Simulation summary

| compound | space group | method | result |
|---|---|---|---|
| Mn₂Pt₉Sn | No. 123 | DFT-r2SCAN | NN Mn–Pt separation 2.76 angstrom; d_NN(Pt–Pt) 2.76 angstrom; NN Pt–Sn separation 2.79 angstrom |
| Sr2Rh4CuSb3 | P-4m2 | DFT-r2SCAN | NN Rh–Cu separation 2.58 angstrom; NN Rh–Sb separation 2.58 angstrom; NN Sr–Rh separation 3.35 angstrom |
| LaTeI | No. 59 | r2SCAN+rVV10 | NN La–I separation 3.19 angstrom; NN La–Te separation 3.20 angstrom |
| TaNiAs2 | P-3m1 | DFT-r2SCAN | NN Ni–As separation 2.41 angstrom; NN Ta–As separation 2.62 angstrom |
| SiTe₂ | No. 72 | r2SCAN+rVV10 | NN Si–Te separation 2.52 angstrom |
| MgF2 | I41/amd | DFT-r2SCAN | NN Mg–F separation 1.97 angstrom |
| CaPd₂Sn₂ | No. 12 | DFT-r2SCAN | NN Pd–Sn separation 2.64 angstrom; NN Ca–Pd separation 3.18 angstrom |
| Rb₃Li₂HgF₈ | No. 164 | DFT-r2SCAN | NN Li–F separation 1.74 angstrom; NN Hg–F separation 2.20 angstrom; NN Rb–F separation 2.62 angstrom |
| Ba₄AgAu | No. 123 | DFT-r2SCAN | NN Ba–Au separation 3.44 angstrom; NN Ba–Ag separation 3.52 angstrom |
| Cs3Ag2ScF9 | P-3m1 | DFT-r2SCAN | NN Sc–F separation 2.03 angstrom; NN Ag–F separation 2.25 angstrom; NN Cs–F separation 3.07 angstrom |
| NaHgGaBr₄ | No. 12 | r2SCAN+rVV10 | NN Ga–Br separation 2.29 angstrom; NN Na–Br separation 2.84 angstrom; NN Hg–Br separation 3.38 angstrom |
| SrLa4Se5 | C2/m | r2SCAN+rVV10 | NN La–Se separation 2.99 angstrom; NN Sr–Se separation 3.04 angstrom |
| ErPS₄ | No. 142 | DFT-r2SCAN | NN P–S separation 2.03 angstrom; NN Er–S separation 2.79 angstrom |
| SrCa5Au6 | Cmmm | DFT-r2SCAN | NN Ca–Au separation 3.07 angstrom; NN Sr–Au separation 3.22 angstrom |
| V₃WMn₄ | No. 47 | DFT-r2SCAN | NN V–Mn separation 2.58 angstrom; NN W–Mn separation 2.59 angstrom |
| C17H16N2 | P-1 | r2SCAN+rVV10 | NN C–H separation 1.08 angstrom; NN C–N separation 1.28 angstrom; d_NN(C–C) 1.39 angstrom |
| Cs2CdNp3S8 | Cm | r2SCAN+rVV10 | NN Cd–S separation 2.61 angstrom; NN Np–S separation 2.67 angstrom; NN Cs–S separation 3.31 angstrom |
| Mg₂Pd₄CuSb | No. 166 | DFT-r2SCAN | NN Mg–Pd separation 2.61 angstrom; NN Pd–Cu separation 2.67 angstrom; NN Pd–Sb separation 2.75 angstrom |
| TaRh₂Ir₈ | No. 12 | DFT-r2SCAN | d_NN(Ir–Ir) 2.70 angstrom; NN Rh–Ir separation 2.70 angstrom; NN Ta–Ir separation 2.71 angstrom |
| CrZrO₄ | No. 13 | r2SCAN+U | NN Cr–O separation 1.83 angstrom; NN Zr–O separation 2.11 angstrom |
| Rb₂Nb₃Cl₉ | No. 12 | r2SCAN+rVV10 | NN Nb–Cl separation 2.46 angstrom; NN Rb–Cl separation 3.13 angstrom |
| Ba3Au4Si4 | C2/m | DFT-r2SCAN | d_NN(Si–Si) 2.38 angstrom; NN Au–Si separation 2.55 angstrom; NN Ba–Au separation 3.40 angstrom |
| KLi₆WO₆ | No. 166 | r2SCAN+U | NN Li–O separation 1.92 angstrom; NN W–O separation 2.01 angstrom; NN K–Li separation 2.94 angstrom |
| PdAu₂Zn₆ | No. 12 | DFT-r2SCAN | NN Pd–Zn separation 2.63 angstrom; d_NN(Zn–Zn) 2.63 angstrom; NN Au–Zn separation 2.65 angstrom |